Simulation summary

gallium nitride (GaN), calcium dopant on a gallium site adjacent to a manganese dopant on a gallium site, charge 0, spin 3/2, about Cs symmetry, nucleus: N with 1 Mn at 1.77 Å, 2 Ga at 1.97 Å and 1 Ca at 2.29 Å, 1.77 Å from the atom with the most spin / DD-PBE0 on HSE06 geometries / isotropic ¹⁴N hyperfine coupling a -3.88 MHz / axial ¹⁴N hyperfine coupling b (A∥ = a + 2b) -1.47 MHz / quadrupole coupling eQVzz/h of ¹⁴N 1.58 MHz / net spin on the atom (in its Voronoi cell) -0.065 electrons
boron nitride (BN) in F-43m, beryllium dopant on a boron site adjacent to a hydrogen interstitial, charge -1, spin 1/2, about C3v symmetry, nucleus: N with 4 B at 1.55 to 1.59 Å, 1.89 Å from the atom with the most spin, mean of 3 alike / PBEsol on HSE06 geometries (remark: this charge is never the stable one) / isotropic ¹⁴N hyperfine coupling a 18.0 MHz / axial ¹⁴N hyperfine coupling b (A∥ = a + 2b) 1.99 MHz / quadrupole coupling eQVzz/h of ¹⁴N 0.09 MHz / net spin on the atom (in its Voronoi cell) 0.037 electrons
aluminum nitride (AlN), hafnium dopant on an aluminum site adjacent to a magnesium dopant on an aluminum site, charge +1, spin 1/2, about Cs symmetry, nucleus: N with 4 Al at 1.89 to 1.90 Å, 2.89 Å from the atom with the most spin / r2SCAN on HSE06 geometries (remark: in a test radical the isotropic part was over 25% off the all-electron value) / isotropic ¹⁴N hyperfine coupling a 3.93 MHz / axial ¹⁴N hyperfine coupling b (A∥ = a + 2b) 3.78 MHz
beta-silicon nitride, rhodium dopant on a silicon site, charge 0, spin 1/2, about Cs symmetry, nucleus: N with 2 Si at 1.71 to 1.72 Å and 1 Rh at 1.84 Å, 1.84 Å from the atom with the most spin / DD-PBE0 on HSE06 geometries / isotropic ¹⁴N hyperfine coupling a 16.0 MHz / axial ¹⁴N hyperfine coupling b (A∥ = a + 2b) 6.58 MHz / quadrupole coupling eQVzz/h of ¹⁴N 0.77 MHz / net spin on the atom (in its Voronoi cell) 0.090 electrons